Relaxed structures from a DFT study of these cases:
- a Ga vacancy with added H near the interface of Al2SiO5 on GaN(0001)
- a Ga vacancy near the interface of Al2SiO5 on GaN(0001)

They can include metastable forms and reference structures, such as a clean host or a free molecule. Learned potentials proposed many of the starting structures, and made any amorphous part.

A periodic cell (Al30Ga74H5N75O76Si15, charge +2), relaxed in HSE06:
275
Lattice="11.4785 0 0 -0.4415 11.47 0 0.5053 -0.5656 23.5528" pbc="T T T"
N 4.986 6.278 0.002
N 3.606 0.921 0.05
N 0.489 1.663 0.103
N 2.714 3.959 0.108
N 8.098 5.541 0.096
N 10.3 7.836 0.088
N 7.255 8.598 0.08
N 1.005 10.126 0.083
N 9.397 10.865 0.109
Ga 8.476 0.704 0.544
Ga 5.404 1.49 0.502
Ga 7.594 3.736 0.595
Ga 4.533 4.499 0.577
Ga 1.432 5.295 0.644
Ga 9.889 6.005 0.646
Ga 6.716 6.816 0.648
Ga 3.646 7.526 0.562
Ga 5.866 9.824 0.594
Ga 2.827 10.555 0.629
Ga 2.268 2.188 0.716
Ga 10.727 3 0.714
Ga 0.6 8.322 0.69
Ga 8.959 9.072 0.752
Ga -0.315 11.375 0.754
N 8.491 0.684 2.518
N 5.417 1.438 2.485
N 4.529 4.473 2.545
N 2.312 2.18 2.638
N 10.713 2.981 2.648
N 7.617 3.739 2.552
N 1.44 5.294 2.599
N 9.843 6.036 2.606
N 6.744 6.805 2.603
N 3.636 7.555 2.553
N 0.583 8.323 2.626
N 5.869 9.88 2.553
N 2.776 10.611 2.589
N 8.972 9.094 2.67
N -0.328 11.372 2.673
Ga 6.732 0.187 3.192
Ga 3.668 0.92 3.219
Ga 8.928 2.465 3.21
Ga 5.848 3.215 3.181
Ga 2.765 3.989 3.201
Ga 8.062 5.525 3.211
Ga 4.961 6.261 3.153
Ga 7.178 8.593 3.219
Ga 4.104 9.334 3.193
Ga 0.552 1.693 3.282
Ga 11.165 4.772 3.255
Ga 1.911 7.055 3.259
Ga 10.298 7.812 3.267
Ga 1.023 10.106 3.267
Ga 9.368 10.892 3.258
N 5.853 3.207 5.131
N 4.96 6.238 5.099
N 6.744 0.185 5.156
N 3.652 0.92 5.186
N 0.548 1.688 5.227
N 8.938 2.469 5.174
N 2.737 3.976 5.153
N 11.159 4.774 5.209
N 8.051 5.534 5.184
N 1.922 7.059 5.221
N 10.302 7.827 5.226
N 7.181 8.597 5.176
N 4.109 9.344 5.164
N 1.01 10.108 5.223
N 9.377 10.889 5.209
Ga 6.676 6.805 5.723
Ga 11.592 -0.098 5.847
Ga 8.496 0.693 5.824
Ga 5.413 1.445 5.808
Ga 2.325 2.202 5.824
Ga 10.706 2.982 5.806
Ga 7.595 3.737 5.781
Ga 4.511 4.469 5.796
Ga 1.462 5.269 5.819
Ga 9.819 6.041 5.809
Ga 3.727 7.537 5.768
Ga 8.949 9.095 5.816
Ga 5.861 9.878 5.805
Ga 2.783 10.604 5.833
Ga 0.603 8.323 5.861
N 4.459 4.361 7.681
N 6.508 6.942 7.689
N 3.971 7.558 7.734
N 11.58 -0.116 7.818
N 8.513 0.707 7.795
N 5.405 1.419 7.771
N 2.284 2.165 7.799
N 10.709 3 7.766
N 7.577 3.755 7.754
N 1.461 5.292 7.785
N 9.763 6.056 7.769
N 0.678 8.3 7.838
N 8.968 9.089 7.787
N 5.879 9.918 7.772
N 2.776 10.581 7.814
H 4.892 5.837 8.19
Ga 5.777 3.239 8.341
Ga 7.934 5.574 8.301
N 5.155 6.843 8.34
Ga 6.743 0.207 8.405
Ga 3.64 0.912 8.399
Ga 0.517 1.686 8.398
Ga 8.945 2.507 8.371
Ga 2.774 3.973 8.373
Ga 11.152 4.79 8.367
Ga 2.081 7.019 8.423
Ga 10.323 7.818 8.385
Ga 7.174 8.637 8.383
Ga 4.153 9.356 8.444
Ga 9.369 10.876 8.443
Ga 1.007 10.119 8.477
N 5.787 3.251 10.322
N 11.177 4.793 10.338
N 8.008 5.561 10.252
N 10.324 7.811 10.34
N 7.144 8.576 10.329
N 6.712 0.204 10.387
N 3.615 0.904 10.388
N 0.486 1.7 10.373
N 8.956 2.517 10.351
N 2.741 4 10.364
N 2.026 7.06 10.397
N 4.107 9.295 10.402
N 9.308 10.873 10.437
N 0.947 10.158 10.497
Ga 7.568 3.767 10.79
Ga 9.806 6.043 10.847
Ga 5.362 1.456 10.939
Ga 2.267 2.2 10.886
Ga 6.741 6.816 10.928
Ga 8.462 0.747 10.978
Ga 10.713 3.033 10.988
Ga 1.465 5.301 10.967
O 4.961 6.217 11.002
Ga 0.615 8.305 10.954
Ga 8.928 9.036 11.021
Ga 5.855 9.877 10.984
Ga 11.478 -0.041 11.083
Ga 4.466 4.415 11.097
Ga 2.775 10.582 11.068
Ga 3.69 7.606 11.238
H 8.95 8.713 12.523
O 2.173 2.101 12.749
O 7.441 3.803 12.668
O 9.713 5.63 12.705
O 8.246 1.141 12.844
O 5.359 1.738 12.833
O 6.993 6.599 12.804
O 0.945 8.05 12.778
O 5.819 9.775 12.811
O 3.092 10.242 12.819
O 11 0.514 12.933
O 11.102 3.245 12.901
O 4.075 4.106 12.928
O 1.296 5.498 12.89
O 3.852 7.291 13.21
Al 6.979 2.252 13.41
Al 11.191 4.932 13.45
Al 8.065 5.289 13.378
Al 0.585 1.856 13.561
Al 3.756 2.087 13.65
Al 2.222 6.716 13.9
Al 5.665 7.115 13.899
Al 9.466 0.422 13.953
O 8.162 10.31 14.022
Si 0.369 8.693 14.161
Si 6.528 9.974 14.207
O 0.953 10.188 14.242
Si 2.587 10.609 14.289
O 10.295 8.448 14.449
Si 4.211 4.652 14.455
O 3.255 0.701 14.564
O 5.485 5.576 14.713
O 6.785 8.382 14.718
Al 8.698 8.871 14.926
O 8.456 5.014 15.02
O 7.092 2.481 15.073
O 4.027 3.151 15.13
O 2.952 5.492 15.124
O 1.131 7.558 15.12
O 11.111 5.314 15.206
O 0.716 1.827 15.252
O 5.94 10.94 15.31
O 9.601 0.897 15.567
O 3.195 9.891 15.603
Si 9.686 4.911 15.994
Al 1.102 0.797 16.543
Al 0.093 6.819 16.52
O 8.769 9.393 16.508
Si 6.635 2.52 16.569
O 10.042 3.455 16.657
O 5.275 1.629 16.814
Al 3.568 2.455 16.826
O 0.75 10.559 16.771
O 1.889 3.522 16.937
Al 6.157 -0.064 16.967
Al 2.838 5.099 17.025
O 9.741 6.226 16.982
O 2.744 0.928 17.238
Al 9.455 1.468 17.169
Al 2.819 10.587 17.177
O 6.725 3.913 17.296
Al 0.242 3.253 17.421
O 1.502 6.216 17.42
O 7.559 1.377 17.46
O 11.254 8.199 17.526
O 3.922 6.611 17.685
O 11.357 1.44 17.813
O 4.086 3.931 17.751
O 6.77 6.814 17.81
Si 0.503 9.511 17.981
Si 8.318 9.732 17.982
O 6.712 10.133 17.955
O 4.385 10.801 18.034
O 2.134 9.135 18.179
Al 8.487 6.724 18.319
O 9.432 -0.214 18.36
Si 5.345 6.89 18.539
Al 2.448 7.383 18.457
Al 5.617 4.099 18.642
O 11.324 4.098 18.882
O 8.604 8.423 18.87
O 9.188 2.487 18.999
O 8.86 5.234 19.236
Al 5.424 9.989 19.229
O 11.393 10.339 19.2
Al 10.872 0.268 19.26
O 4.93 8.287 19.254
Al 7.585 1.732 19.439
Si 9.83 3.998 19.473
O 5.392 5.594 19.571
O 6.242 2.818 19.659
O 2.09 6.966 20.05
O 7.079 0.157 20.086
O 10.736 0.952 20.928
O 10.228 3.687 21.091
O 5.349 9.997 21.069
O 7.846 2.15 21.267
O 1.471 2.569 21.339
O 2.335 4.737 21.33
O 9.392 7.276 21.337
O 8.03 9.821 21.343
O 1.776 -0.379 21.369
O 4.669 2.715 21.426
O 6.351 7.511 21.37
O 2.927 9.015 21.411
Si 6.312 2.991 21.517
O 6.746 4.533 21.508
Al 5.676 5.889 21.547
O 0.29 6.011 21.479
Si 2.425 6.368 21.504
O 4.06 6.68 21.528
O 0.235 8.642 21.481
Si 6.754 10.768 21.505
Al 0.499 4.223 21.611
Al 4.607 8.433 21.601
Al 9.545 2.133 21.69
Al 7.939 8.118 21.741
Al 0.888 0.999 21.803
Al 3.09 3.23 21.814
Si 10.882 7.302 21.882
Si 1.524 9.578 21.863
H 4.044 0.341 22.586
H 8.544 4.994 22.63
H 9.911 10.22 22.645
N 7.199 -0.349 23.264
N 6.37 2.678 23.398
N 2.324 6.519 23.389
N 9.5 1.926 23.523
N 11.691 4.158 23.529
N 4.644 8.739 23.536

A periodic cell (Al30Ga74H5N75O76Si15, charge +2), relaxed in HSE06:
275
Lattice="11.4785 0 0 -0.4415 11.47 0 0.5053 -0.5656 23.5528" pbc="T T T"
N 3.609 0.924 0.048
N 4.983 6.283 0.012
N 0.495 1.661 0.099
N 2.72 3.961 0.11
N 8.098 5.539 0.099
N 10.3 7.836 0.087
N 7.251 8.59 0.083
N 1.006 10.127 0.079
N 9.4 10.86 0.106
Ga 8.479 0.7 0.535
Ga 5.407 1.491 0.498
Ga 7.599 3.728 0.587
Ga 4.536 4.503 0.584
Ga 1.436 5.295 0.643
Ga 9.893 6.003 0.637
Ga 3.642 7.529 0.566
Ga 5.867 9.824 0.595
Ga 2.826 10.56 0.627
Ga 2.272 2.192 0.716
Ga 10.733 2.996 0.707
Ga 6.714 6.811 0.658
Ga 0.597 8.325 0.688
Ga 8.956 9.069 0.75
Ga -0.314 11.375 0.75
N 8.49 0.673 2.51
N 5.415 1.442 2.484
N 7.621 3.723 2.543
N 2.316 2.187 2.639
N 10.717 2.974 2.638
N 4.534 4.486 2.555
N 1.444 5.289 2.594
N 9.851 6.03 2.595
N 6.746 6.798 2.621
N 3.628 7.558 2.56
N 0.571 8.327 2.622
N 5.863 9.877 2.559
N 2.77 10.615 2.587
N 8.962 9.089 2.67
N -0.33 11.372 2.67
Ga 6.728 0.19 3.188
Ga 3.667 0.923 3.219
Ga 8.936 2.45 3.197
Ga 5.848 3.219 3.183
Ga 2.773 3.994 3.209
Ga 11.171 4.762 3.243
Ga 8.076 5.502 3.192
Ga 4.954 6.273 3.174
Ga 1.893 7.054 3.248
Ga 7.171 8.593 3.221
Ga 4.092 9.338 3.196
Ga 0.558 1.691 3.279
Ga 10.288 7.808 3.262
Ga 1.018 10.106 3.265
Ga 9.368 10.886 3.255
N 5.851 3.221 5.134
N 4.96 6.287 5.139
N 6.734 0.189 5.152
N 3.649 0.926 5.185
N 0.561 1.685 5.223
N 8.955 2.434 5.156
N 2.759 3.991 5.161
N 11.169 4.75 5.191
N 8.08 5.487 5.155
N 1.878 7.059 5.197
N 10.272 7.818 5.222
N 7.161 8.597 5.198
N 4.085 9.354 5.167
N 0.999 10.106 5.22
N 9.377 10.873 5.208
Ga 6.734 6.779 5.659
Ga 11.589 -0.096 5.843
Ga 8.494 0.67 5.82
Ga 5.404 1.46 5.808
Ga 2.333 2.217 5.828
Ga 10.712 2.966 5.802
Ga 7.613 3.69 5.765
Ga 4.527 4.506 5.833
Ga 1.461 5.267 5.813
Ga 9.842 6.017 5.791
Ga 3.657 7.562 5.774
Ga 8.93 9.089 5.827
Ga 5.833 9.889 5.796
Ga 2.765 10.618 5.84
Ga 0.566 8.327 5.855
N 6.883 6.465 7.64
N 7.632 3.571 7.728
N 4.516 4.496 7.717
N 9.869 6.001 7.748
N 3.599 7.618 7.73
N 11.578 -0.1 7.813
N 8.505 0.63 7.792
N 5.377 1.469 7.769
N 2.305 2.205 7.8
N 10.72 2.966 7.765
N 1.466 5.283 7.774
N 0.552 8.334 7.828
N 8.912 9.084 7.801
N 5.791 9.987 7.759
N 2.744 10.603 7.821
H 4.238 6.881 8.035
Ga 5.782 3.293 8.341
Ga 8.218 5.252 8.339
Ga 6.7 0.269 8.409
Ga 3.63 0.93 8.404
Ga 0.55 1.691 8.403
Ga 8.989 2.389 8.386
Ga 2.832 4.028 8.37
Ga 11.216 4.737 8.377
Ga 1.892 7.051 8.426
Ga 10.253 7.799 8.401
Ga 4.091 9.344 8.445
Ga 7.146 8.942 8.531
Ga 0.98 10.124 8.478
Ga 9.395 10.864 8.458
N 6.402 7.118 8.566
N 8.101 5.478 10.245
N 5.803 3.271 10.322
N 11.203 4.774 10.346
N 10.299 7.803 10.345
N 6.704 0.23 10.391
N 3.617 0.916 10.395
N 0.509 1.707 10.377
N 8.98 2.479 10.361
N 2.756 4.017 10.359
N 1.969 7.074 10.402
N 7.194 8.697 10.445
N 4.109 9.306 10.403
N 9.335 10.884 10.445
N 0.939 10.161 10.495
Ga 6.75 6.805 10.66
Ga 7.593 3.727 10.817
O 4.923 6.267 10.811
Ga 5.36 1.487 10.942
Ga 2.281 2.227 10.89
Ga 9.839 6.028 10.87
Ga 8.467 0.727 10.995
Ga 10.726 3.023 11.001
Ga 1.476 5.302 10.98
Ga 0.581 8.316 10.97
Ga 11.495 -0.024 11.094
Ga 4.483 4.461 11.059
Ga 8.972 9.063 11.095
Ga 5.828 9.923 11.051
Ga 2.763 10.592 11.061
Ga 3.655 7.613 11.207
H 9.168 8.799 12.59
O 7.47 3.779 12.683
O 9.726 5.645 12.718
O 6.962 6.569 12.66
O 5.364 1.745 12.839
O 2.177 2.13 12.758
O 0.895 8.05 12.785
O 3.054 10.227 12.81
O 11.011 0.523 12.945
O 8.248 1.119 12.858
O 11.103 3.251 12.913
O 4.1 4.147 12.894
O 1.302 5.497 12.902
O 5.766 9.878 12.865
O 3.858 7.271 13.154
Al 8.047 5.313 13.336
Al 6.989 2.24 13.425
Al 11.194 4.939 13.461
Al 0.59 1.87 13.573
Al 3.761 2.081 13.647
Al 5.692 7.096 13.801
Al 2.24 6.708 13.9
Al 9.475 0.407 13.964
O 8.169 10.295 14.037
Si 0.362 8.681 14.185
Si 6.532 9.974 14.237
O 0.933 10.182 14.256
Si 2.568 10.603 14.285
Si 4.241 4.661 14.429
O 10.305 8.409 14.545
O 3.237 0.698 14.551
O 5.518 5.585 14.671
O 6.798 8.353 14.655
Al 8.69 8.846 14.945
O 8.441 5.06 14.99
O 7.108 2.464 15.088
O 4.05 3.157 15.105
O 2.985 5.497 15.113
O 1.158 7.553 15.121
O 11.105 5.32 15.216
O 0.7 1.844 15.27
O 5.967 10.905 15.378
O 9.608 0.872 15.581
O 3.188 9.892 15.594
Si 9.657 4.923 15.979
Al 1.092 0.79 16.544
Al 0.084 6.817 16.512
O 8.693 9.369 16.528
Si 6.634 2.514 16.578
O 10.011 3.454 16.619
O 5.27 1.626 16.817
Al 3.562 2.457 16.808
O 0.749 10.555 16.775
O 1.893 3.526 16.898
Al 6.162 -0.058 17.012
Al 2.838 5.099 17.008
O 9.72 6.227 16.98
O 2.739 0.929 17.223
Al 9.448 1.456 17.175
Al 2.807 10.585 17.168
Al 0.231 3.25 17.348
O 6.719 3.911 17.298
O 1.5 6.214 17.409
O 7.551 1.371 17.478
O 11.246 8.195 17.526
O 4.078 3.923 17.744
O 3.919 6.595 17.667
O 11.35 1.438 17.804
O 6.762 6.813 17.826
Si 0.501 9.504 17.984
Si 8.303 9.722 18.014
O 6.698 10.136 18.026
O 4.366 10.794 18.043
O 2.132 9.127 18.172
Al 8.483 6.718 18.324
O 9.435 -0.228 18.362
Al 2.449 7.375 18.447
Si 5.33 6.867 18.537
Al 5.603 4.088 18.641
O 11.325 4.103 18.814
O 8.603 8.412 18.895
O 9.202 2.487 18.986
O 8.866 5.229 19.238
Al 5.37 9.935 19.222
O 11.396 10.337 19.202
Al 10.874 0.267 19.257
O 4.881 8.252 19.257
Si 9.852 4 19.445
Al 7.602 1.761 19.459
O 5.369 5.579 19.573
O 6.241 2.824 19.664
O 2.096 6.968 20.043
O 7.141 0.208 20.148
O 10.744 0.957 20.924
O 5.365 9.996 21.046
O 10.27 3.692 21.062
O 7.874 2.232 21.27
O 1.485 2.569 21.34
O 2.343 4.737 21.33
O 9.396 7.259 21.343
O 1.781 -0.376 21.363
O 4.678 2.725 21.43
O 6.344 7.513 21.368
O 2.933 9.029 21.406
O 8.04 9.805 21.357
Si 6.32 3.01 21.52
O 6.739 4.556 21.516
O 0.318 6.022 21.486
Si 2.412 6.37 21.503
O 4.05 6.687 21.54
O 0.237 8.645 21.479
Si 6.772 10.764 21.504
Al 0.517 4.224 21.612
Al 5.661 5.896 21.554
Al 4.606 8.436 21.606
Al 9.567 2.152 21.683
Al 7.94 8.103 21.74
Al 0.896 1.002 21.798
Al 3.1 3.233 21.816
Si 10.888 7.304 21.882
Si 1.526 9.583 21.859
H 4.046 0.346 22.584
H 8.533 4.998 22.633
H 9.914 10.212 22.642
N 7.201 -0.355 23.267
N 6.372 2.682 23.4
N 2.322 6.522 23.394
N 9.509 1.923 23.516
N 11.695 4.156 23.524
N 4.644 8.743 23.537

A periodic cell (Al30Ga74H5N75O76Si15, charge +1, net moment 1 μB), relaxed in HSE06:
275
Lattice="11.4785 0 0 -0.4415 11.47 0 0.5053 -0.5656 23.5528" pbc="T T T"
N 3.588 0.928 0.03
N 0.995 10.14 0.045
N 0.47 1.666 0.062
N 2.698 3.965 0.092
N 8.076 5.554 0.082
N 10.284 7.849 0.068
N 7.239 8.605 0.051
N 9.382 10.875 0.08
Ga 8.46 0.728 0.491
Ga 5.385 1.493 0.489
Ga 7.576 3.733 0.538
Ga 3.637 7.538 0.526
Ga 10.687 3.006 0.641
Ga 4.51 4.515 0.575
Ga 1.418 5.299 0.62
Ga 9.878 6.008 0.607
Ga 6.698 6.827 0.621
Ga 5.851 9.837 0.552
Ga 2.817 10.56 0.584
Ga 2.244 2.193 0.685
Ga 0.586 8.337 0.652
Ga 8.94 9.085 0.718
Ga -0.331 11.383 0.714
N 8.473 0.692 2.478
N 5.399 1.445 2.475
N 7.604 3.741 2.51
N 3.617 7.566 2.535
N 5.851 9.887 2.522
N 2.294 2.193 2.612
N 10.692 2.982 2.591
N 4.513 4.499 2.555
N 1.426 5.297 2.575
N 9.831 6.043 2.568
N 6.728 6.813 2.586
N 0.563 8.338 2.587
N 8.951 9.105 2.636
N 2.758 10.624 2.551
N -0.343 11.382 2.635
Ga 5.841 3.226 3.141
Ga 4.948 6.292 3.143
Ga 6.719 0.191 3.159
Ga 3.647 0.929 3.187
Ga 0.53 1.703 3.241
Ga 8.915 2.469 3.164
Ga 2.746 3.998 3.172
Ga 11.145 4.768 3.204
Ga 8.054 5.524 3.163
Ga 1.879 7.063 3.212
Ga 10.276 7.82 3.221
Ga 7.161 8.604 3.186
Ga 4.084 9.351 3.153
Ga 1.007 10.119 3.227
Ga 9.354 10.903 3.215
N 6.724 0.188 5.129
N 8.927 2.467 5.128
N 5.844 3.23 5.107
N 2.739 3.993 5.138
N 8.057 5.524 5.129
N 4.955 6.295 5.132
N 7.162 8.605 5.145
N 4.078 9.363 5.124
N 3.636 0.939 5.154
N 0.542 1.7 5.192
N 11.148 4.761 5.156
N 1.865 7.062 5.163
N 10.271 7.833 5.174
N 0.994 10.124 5.181
N 9.369 10.898 5.165
Ga 7.603 3.738 5.75
Ga 4.513 4.51 5.696
Ga 6.728 6.809 5.706
Ga 3.644 7.575 5.72
Ga 11.578 -0.085 5.817
Ga 8.487 0.695 5.783
Ga 5.397 1.459 5.766
Ga 2.312 2.214 5.798
Ga 10.69 2.98 5.776
Ga 1.434 5.274 5.78
Ga 9.826 6.039 5.76
Ga 0.559 8.346 5.814
Ga 8.931 9.109 5.777
Ga 5.832 9.875 5.771
Ga 2.76 10.626 5.806
N 4.447 4.3 7.639
N 8.498 0.693 7.738
N 5.385 1.465 7.724
N 10.697 2.981 7.732
N 7.606 3.736 7.715
N 1.431 5.278 7.739
N 9.833 6.042 7.709
N 6.784 6.826 7.668
N 3.482 7.728 7.652
N 8.93 9.103 7.737
N 5.827 9.878 7.735
N 11.568 -0.092 7.785
N 2.3 2.208 7.777
N 0.563 8.363 7.775
N 2.748 10.629 7.779
H 5.859 6.548 7.99
Ga 6.726 0.203 8.343
Ga 8.078 5.516 8.305
Ga 10.265 7.829 8.35
Ga 3.64 0.937 8.407
Ga 0.516 1.696 8.388
Ga 8.944 2.473 8.372
Ga 5.865 3.227 8.386
Ga 2.702 4.005 8.421
Ga 11.145 4.759 8.354
Ga 1.845 7.042 8.412
Ga 7.163 8.618 8.357
Ga 4.088 9.381 8.449
Ga 9.354 10.876 8.414
Ga 0.989 10.146 8.464
N 8.073 5.546 10.225
N 6.709 0.227 10.267
N 8.946 2.498 10.333
N 5.814 3.268 10.319
N 11.168 4.758 10.305
N 1.883 7.057 10.332
N 10.293 7.815 10.284
N 7.137 8.577 10.288
N 3.637 0.924 10.377
N 0.497 1.696 10.351
N 2.731 4.008 10.375
N 4.065 9.307 10.387
N 9.306 10.866 10.394
N 0.972 10.18 10.474
N 4.93 6.261 10.705
Ga 5.403 1.457 10.947
Ga 2.275 2.197 10.894
Ga 7.601 3.796 10.868
Ga 9.836 6.043 10.854
Ga 6.772 6.798 10.898
Ga 0.555 8.338 10.938
Ga 5.842 9.888 10.91
Ga 11.48 -0.057 11.047
Ga 8.439 0.72 10.964
Ga 10.699 3.009 10.981
Ga 1.421 5.305 10.987
Ga 8.911 9.032 10.992
Ga 4.477 4.438 11.105
Ga 2.799 10.608 11.116
Ga 3.566 7.585 11.174
H 9.009 8.657 12.474
O 6.005 10.343 12.617
O 2.227 2.079 12.748
O 7.562 3.834 12.71
O 9.793 5.669 12.691
O 6.87 6.423 12.682
O 0.905 8.193 12.732
O 8.341 1.087 12.83
O 5.45 1.823 12.799
O 11.079 0.379 12.896
O 11.105 3.157 12.879
O 1.179 5.445 12.88
O 3.524 7.118 12.939
O 3.286 10.421 12.874
O 4.129 4.131 12.955
Al 7.109 2.261 13.424
Al 0.609 1.774 13.523
Al 11.124 4.825 13.507
Al 8.205 5.427 13.518
Al 3.855 2.218 13.623
Al 2.155 6.605 13.849
Al 9.499 0.184 13.887
O 8.143 10.088 14.004
Si 6.459 10.074 14.101
Si 0.538 8.802 14.175
Al 6.364 7.034 14.296
O 1.334 10.173 14.447
Si 2.865 10.769 14.377
Si 4.284 4.729 14.486
O 10.485 8.871 14.483
O 3.446 0.866 14.635
O 8.134 7.02 14.629
O 5.958 8.641 14.62
O 5.568 5.581 14.825
O 8.806 4.464 14.861
Al 8.831 8.628 14.857
O 7.109 2.407 15.092
O 2.963 5.485 15.132
O 1.144 7.52 15.068
O 6.484 -0.291 15.166
O 0.786 1.726 15.193
O 4.098 3.22 15.163
O 11.211 5.243 15.277
O 9.72 0.764 15.459
O 3.56 10.266 15.835
Si 9.784 4.752 16.041
Al 0.099 6.756 16.445
O 8.604 9.238 16.417
Al 1.088 0.845 16.583
Si 6.686 2.434 16.592
Al 5.621 -0.383 16.654
Al 3.658 2.397 16.788
O 5.325 1.511 16.855
O 10.115 3.374 16.874
O 0.782 10.597 16.881
Al 9.501 1.345 17.017
O 1.772 3.508 17.004
Al 2.776 5.035 17.008
O 9.703 6.112 16.957
O 6.603 3.886 17.232
O 2.711 0.983 17.308
O 1.467 6.19 17.428
O 11.166 8.167 17.383
Al 2.665 10.635 17.383
O 7.793 1.616 17.54
Al 11.711 3.241 17.727
O 3.893 6.602 17.711
O 6.709 6.774 17.748
O 4.015 3.883 17.772
Si 8.147 9.7 17.836
O 6.538 10.134 17.771
O 11.312 1.389 17.885
Si 0.402 9.433 17.964
O 9.377 -0.284 18.229
Al 8.433 6.732 18.232
O 2.03 9.057 18.185
O 4.217 10.795 18.206
Si 5.321 6.895 18.538
Al 2.418 7.332 18.458
Al 5.571 4.084 18.612
O 8.449 8.441 18.818
O 11.321 4.1 19.183
Al 5.442 10.058 19.22
O 11.254 10.197 19.203
Al 10.758 0.146 19.256
O 8.836 5.31 19.272
O 4.967 8.301 19.283
Al 7.544 1.727 19.401
O 9.167 2.545 19.472
O 5.383 5.585 19.565
O 6.204 2.816 19.652
Si 9.763 4.091 19.673
O 7.099 0.078 19.975
O 2.073 6.965 20.059
O 10.69 0.901 20.903
O 5.353 10.02 21.08
O 1.745 -0.372 21.31
O 1.422 2.569 21.316
O 10.122 3.821 21.301
O 2.326 4.727 21.318
O 9.394 7.302 21.31
O 7.663 1.974 21.354
O 4.612 2.62 21.423
O 6.352 7.492 21.359
O 2.928 9.043 21.375
O 8.038 9.845 21.351
Al 9.439 2.144 21.531
Si 6.242 2.935 21.517
O 6.692 4.478 21.513
Al 5.665 5.873 21.515
O 0.3 6.032 21.484
Si 2.411 6.356 21.503
O 4.048 6.678 21.517
Al 4.608 8.434 21.532
O 0.234 8.65 21.462
Si 6.757 10.795 21.479
Al 0.464 4.233 21.573
Al 7.931 8.131 21.702
Al 0.835 0.993 21.759
Al 3.052 3.208 21.798
Si 1.521 9.593 21.822
Si 10.879 7.318 21.864
H 4.042 0.366 22.564
H 8.543 5.002 22.616
H 9.892 10.231 22.616
N 7.18 -0.343 23.253
N 9.469 1.933 23.429
N 6.317 2.69 23.424
N 2.315 6.525 23.377
N 11.692 4.172 23.517
N 5.476 5.717 23.543
N 4.631 8.742 23.501
